DFT results

| formula | symmetry | theory | result |
|---|---|---|---|
| K₃Cu₃Nb₂O₂Te₆ | I2₁3 | r²SCAN | cell volume per atom 30.4 Å³/atom |
| Cs₃K(TeO₃)₂ | P321 | r2SCAN+rVV10, without spin-orbit coupling, averaged at 300 K, over all directions | avg. mh* 2.76 mₑ |
| InGaTe₂ | P-6m2 | HSE | calculated Eg (direct) 0.92 eV; calculated band gap with SOC 0.81 eV |
| Ir₁₀Cu₂Au₁₆Be₁₂Cd₂Al₃ | Cm | r²SCAN | ΔHf -0.42 eV per atom |